First-principles data

| compound | symmetry | theory | density of states within about 0.2 eV of the Fermi level [states/eV per atom] | mean Fermi velocity [10⁵ m/s] | spin polarisation near the Fermi level [%] | largest spin moment on one atom [μB] |
|---|---|---|---|---|---|---|
| Co1 Ir2 | P-3m1 | PBE | 1.127 | 4.408 | -17.58 | 1.511 |